DFT results

DFT-HSE06 run on (100) Hf3Si2 surface (space group P4/mbm), 7.0 Å thick layer finished: work function = 3.87 eV
DFT-r2SCAN run on Nb8Ge (space group Fmmm), (010) surface, 9.7 Å film finished: work function = 3.99 eV
MVS run on (100) Ga2VZn surface (space group I-4m2), 9.1 Å thick layer (remark: doubtful) finished: work function = 4.52 eV
HSEsol run on (11-20) InRhSrZn surface (space group R3m), 4.4 Å thick layer finished: work function = 3.14 eV
DFT-PBEsol run on (001) PtPu2 surface (space group Pnma), 18.4 Å thick layer finished: work function = 3.10 eV
DFT-HSE06 run on MoSe4Sn, 2D form finished: work function = 5.57 eV
DFT (LDA) run on (110) MnNiSn surface (space group F-43m), 6.1 Å thick layer finished: work function = 4.36 eV
vdW-DF-C09 run on CaPtAl (space group P-62m), (10-10) surface, 11.8 Å film finished: work function = 2.07 eV
DFT-HSE06 run on Y5N (space group R-3m), (11-20) surface, 5.2 Å film finished: work function = 2.98 eV
vdW-DF2 run on (101) CuNi2 surface (space group I4_1/amd), 10.3 Å thick layer finished: work function = 4.52 eV
DFT (LDA) run on (0001) Ga4Ir2Sc surface (space group R-3m), 6.9 Å thick layer finished: work function = 4.50 eV
DFT-HSE06 run on CoScZr2, (100)-cut slab, film thickness ~9 Å, plane indexed on the ordered lattice (remark: doubtful: a missing or small moment may come from starting with too little spin, or none) finished: work function = 3.51 eV
DFT-PBEsol run on S2Se2SnW, substitutional Te impurity at the Se site (TeSe) (2-fold site) in a sheet, dopant: Te, 12.5% (remark: doubtful) finished: work function = 5.53 eV
N12 run on PtSe4, sheet finished: work function = 4.67 eV
DFT-r2SCAN run on (110) AlLa2Si surface (space group P2_1/m), 10.0 Å thick layer finished: work function = 2.68 eV
DFT-HSE06 run on Ti3Pt2PdZn2Al (space group Amm2), (010) surface, 19.3 Å film finished: work function = 4.51 eV